We ran PBE0-D3(BJ)//ωB97X-D3(BJ) on the reaction YH(g) → Y(g) + H(g) (remark: not checked against measurements; an atom's spin-orbit lowering may be too small) and found that its D_0 is 2.63 eV. When the loss of CF3 from GeH2(CF3) to give GeH2 in the gas phase is calculated with ωB97M-V//ωB97X-D3(BJ) (remark: not checked against measurements), the D_0 is 2.07 eV.